Q: What does HSE06 hybrid DFT give for cubic Rb$_2$KGaF$_6$?
A: The a-axis lattice constant is 8.885 angstrom, the D$_{calc}$ is 3.729 g/cc and the avg. NN distance r$_{NN}$ is 2.219 angstrom.
Measurements on Rb2KGaF6 (Fm-3m) find a = 8.807 Å (cubic Fm-3m).

Task: estimate the r2SCAN meta-GGA result for SrLaPt$_2$As$_2$ [P$\bar{3}$m1, No. 164].
Answer: enthalpy of formation -1.34 eV/atom

Task: estimate the DFT (PBEsol) result for beta1-Cu$_3$Al (-1.5% [111] uniaxial strain).
Answer: softest optical mode frequency at q = 0 (negative if unstable) 161.2 cm⁻¹

Q: What does rMS-RPBEl give for Nb$_3$V$_2$Cr [Cmmm, No. 65] (biaxial ε$_∥$ = +2.4%, (001) plane) (remark: doubtful: it relaxed to a cell whose proportions differ from the given one's by over 8%)?
A: The electronic density of states near the Fermi level (within about 0.2 eV) is 1.473 states/eV per atom, the total energy per atom referenced to zero strain is 12.58 meV per atom and the mean in-plane stress (negative in compression) is 5.469 GPa.